crystal & method & remark & result \\
\hline
cubic Ca3SnO(110) deposited on cubic Si(110) & r2SCAN+rVV10 & - & interface separation energy 1.65 J m⁻²; smallest cross-interface atomic separation 2.76 Å; interface dipole Δ -2.69 eV \\
double-layer SnBi2S4 & r2SCAN+rVV10 & this method failed a lab check: work of separation & separation work 0.281 J m⁻² \\